Calculated properties

## ZnSe, Zn-site W (WZn)
HSE06 hybrid DFT results
distance from the W atom to its nearest neighbour, Se (charge +2): 2.43 Å
displacement of the W atom from the lattice site (charge +2): 0.05 Å
distance from the W atom to its nearest neighbour, Se (charge 0): 2.51 Å
displacement of the W atom from the lattice site (charge 0): 0.05 Å

## cristobalite-like GeSe2 (space group I-42d), Ge-site W (WGe)
DD-RSH-CAM results
distance from the W atom to its nearest neighbour, Se (charge -2): 2.40 Å
displacement of the W atom from the lattice site (charge -2): 0.46 Å